Calculated properties

At the DFT (PBE) level, the (111) surface of L12 MnPt3 (Pm-3m) (4.5 Å film) (remark: doubtful: it includes the strain energy of another functional's geometry) shows a surface energy of 1.57 J/m2.

At the DFT (PBE) level, the (010) surface of TaNbO5 (P21/m) (9.6 Å film) (remark: doubtful: it includes the strain energy of another functional's geometry) shows a surface energy of 0.69 J/m2.

According to DFT-LDA, the HfTa2C3 (10-10) surface (P-3m1) (11.0 Å thick film) (remark: doubtful: it includes the strain energy of another functional's geometry) has a surface energy of 4.22 J/m2.

At the RPBE level, the layered hexagonal AlN (11-20) surface (6.6 Å thick film) (remark: doubtful: it includes the strain energy of another functional's geometry) shows a surface energy of 1.72 J/m2.

At the DFT (PBEsol) level, the ordered In0.8Ga0.2P (100) surface (Imm2) (6.1 Å thick film) shows a surface energy of 0.76 J/m2.

At the DFT-LDA level, the Pb4SnSe5 (110) surface (I4/mmm) (12.1 Å thick film) (remark: doubtful: it includes the strain energy of another functional's geometry) shows a surface energy of 0.32 J/m2.

According to DFT (PBE), the ordered HgS0.5Te0.5 (11-20) surface (P3m1) (4.4 Å thick film) (remark: doubtful: it includes the strain energy of another functional's geometry) has a surface energy of 0.09 J/m2.

According to r2SCAN meta-GGA, the AgAlSSe (010) surface (Cc) (12.2 Å thick film) (remark: doubtful: it includes the strain energy of another functional's geometry) has a surface energy of 0.46 J/m2.